Simulation summary

Q: What does PBEsol+DMFT give for RhBiS (P213)?
A: The long-time d-shell moment in the paramagnet (maximum over sites) is 0.000 μB and the largest instantaneous d-shell moment m<sub>inst</sub> is 1.168 μB.